| compound | method | remark | result |
|---|---|---|---|
| film of anosovite-type Ta3N5(110) on cubic MgAl2O4(111) | r²SCAN+rVV10 | - | work per unit area to separate the interface into two free surfaces 2.36 J/m2; shortest interatomic distance across the interface 1.80 angstrom; dipole-induced potential shift at the interface 3.29 eV |
| film of body-centered cubic Ta(110) on α-Li3N(10-10) | r²SCAN+rVV10 | this method failed a lab check: work of separation | work per unit area to separate the interface into two free surfaces 1.74 J/m2 |